(001)-oriented cubic CrN surface, 4.1 Å film
functional: PBEsol
remark: not the ground state
DOS spin polarization near E_F: 28.86 %
MCA energy (positive for easy-axis anisotropy): 0.027 meV/atom
MAE per unit area of the film (positive for easy axis): 0.209 mJ/m²
orbital moment m_orb of the most strongly magnetic element: -0.023 μ_B

Ga2 V1 Zr6, film with its surfaces parallel to the (10-10) planes, about 13 Å thick (on the ordered crystal's own axes), with In for the outermost Ga
functional: HISS
work function: 3.88 eV

Al2 Fe3 Si1 in P63/mmc, #194, neutral V_Al center, 36-atom cell
functional: r²SCAN
mean density of states in a window of roughly ±0.4 eV centred on E_F: 0.424 states/eV per atom
DOS spin polarization near E_F: -26.74 %
net spin magnetic moment per cell: 32 μ_B
largest on-site spin moment: 1.978 μ_B

L10 TiAl, neutral V_Al center, 32-atom cell, Al-rich
functional: PBEsol
formation energy E_f: 2.85 eV

CdHgS2 in I-42d, (110) surface, 6.2 Å film
functional: r2SCAN+SOC
IP: 5.91 eV

(100)-oriented Ir1 Pt1 Zn1 Zr1 surface in I-4m2, #119, 10.2 Å film
functional: LDA
calculated band gap: 0.00 eV

(101)-oriented Br6 Rb2 Te1 surface in I4/m, #87, 18.6 Å film
functional: TASK
electron affinity χ: 3.26 eV

Ag3 Pd12 V1 in P4/mmm, #123
functional: r²SCAN
unit-cell edge length a: 3.930 Å
c lattice constant: 15.70 Å

ordered Hf0.8Zr0.2S1.6Te0.4 in P3m1, #156
functional: r2SCAN+SOC
mean density of states in a window of roughly ±0.4 eV centred on E_F: 0.213 states/eV per atom

Mn4BeSn7 in Cm, close pair
functional: HSE06
mean density of states in a window of roughly ±0.4 eV centred on E_F: 0.421 states/eV per atom
DOS spin polarization near E_F: -30.94 %
net spin magnetic moment per cell: 27 μ_B
largest on-site spin moment: 3.741 μ_B

Cl6 Mg1 Mn2 in C2/m, #12, neutral V_Cl center (next to 1 Mg and 2 Mn), 36-atom cell, from the pure elements
functional: MACE-MPA-0 (machine-learned potential)
remark: not the ground state; doubtful: it includes the strain energy of another functional's geometry
formation energy E_f: 2.68 eV

Ag3O4, (010) film, about 9 Å thick, with S for the outermost O
functional: PBEsol
work function: 5.75 eV

ordered Hf0.5Zr0.5S0.75Se1.25 in P1, #1, neutral Zr_i center, 48-atom cell, from the pure elements
functional: rVV10
formation energy E_f: -1.55 eV

Ga5 N3 S3 in Pmm2, #25
functional: r²SCAN
optical reflectivity at a wavelength of 589 nm: 21.64 %
index of refraction n for 589 nm light: 2.732
589 nm extinction coefficient: 0.139
index of refraction n for 193 nm light: 2.860
193 nm extinction coefficient: 1.685

Zr2Ni2In in Cmmm, (110) surface, 11.3 Å film
functional: r²SCAN
work function: 3.69 eV

Cl4 O1 Os1 Tl1 in C2/m, #12
functional: HSE06
calculated band gap: 0.00 eV

Mg3 Rh1 Sc4 in P4/mmm, #123
functional: LDA
mean density of states in a window of roughly ±0.4 eV centred on E_F: 0.976 states/eV per atom

LaY5As6 in C2/m
functional: PBEsol
ΔH_f: -1.57 eV per atom

Si1 Zr2 in I4/mcm, #140, Rh_Zr center, 1 in 16
functional: PBEsol
mean density of states in a window of roughly ±0.4 eV centred on E_F: 0.626 states/eV per atom

(100)-oriented ordered AlP0.4As0.2Sb0.4 surface in Imm2, #44, 8.2 Å film
functional: MS2
IP: 5.57 eV

ordered Ge0.5Si6.5C in Cm, #8
functional: LDA
mean density of states in a window of roughly ±0.4 eV centred on E_F: 0.118 states/eV per atom

C2 Mg1 in P42/mnm, #136, In_Mg center, 1 in 16
functional: r²SCAN
remark: doubtful: the cell's symmetry or starting geometry may have kept it from a lower structure
ΔE_sub: 3.13 eV

epsilon-TaN in P-62m, #189, Bi_Ta center (6-fold site), 1 in 18
functional: r²SCAN
mean density of states in a window of roughly ±0.4 eV centred on E_F: 0.138 states/eV per atom

Cu1 Hf2 Na1 Se5 in P21/m, #11, Zn_Cu center, 1 in 4
functional: r²SCAN
ΔE_sub: 0.25 eV

Al2 Co1 O8 Te1 in Cmmm, #65, neutral Co_Al center, 24-atom cell
functional: r²SCAN
avg. 1NN radial relaxation around the defect (+ outward, − inward): 0.001 Å
largest atomic shift in the host crystal: 0.021 Å

Ir2 La2 O7 in Fd-3m, #227, S_O center (next to 4 La), 1 in 28
functional: HISS
remark: doubtful: the cell isn't fully relaxed
mean density of states in a window of roughly ±0.4 eV centred on E_F: 0.095 states/eV per atom

YHfNi2Al4 in Amm2, neutral Y vacancy, 32-atom cell, from the pure elements
functional: r²SCAN
formation energy E_f: 3.48 eV

(100)-oriented ordered Ga0.2Al0.8P0.8As0.2 surface in Imm2, #44, 3.9 Å film
functional: N12-SX
calculated minimum direct band gap: 2.967 eV

(10-10)-oriented Ir1 Np1 Sn1 surface in P-62m, #189, 6.3 Å film
functional: PBEsol
average nearest-neighbor distance: 2.728 Å
separation of the film's two opposite outermost atomic planes: 4.881 Å
shortest nearest-neighbor distance: 2.659 Å

Ni3 Pd1 Se6 in R3, #146, neutral Pd_Ni center (site 3 of 3), 30-atom cell, from the pure elements
functional: r²SCAN
formation energy E_f: 0.05 eV

(100)-oriented Ga2 La1 Zn5 surface in Immm, #71, 10.1 Å film
functional: HSE12s
remark: doubtful
mean density of states in a window of roughly ±0.2 eV centred on E_F: 0.340 states/eV per atom

Ir1 Pt1 Rh1 Y3 Zn3 in P3, #143, neutral Rh_i center, 27-atom cell
functional: HSE06
mean density of states in a window of roughly ±0.4 eV centred on E_F: 0.411 states/eV per atom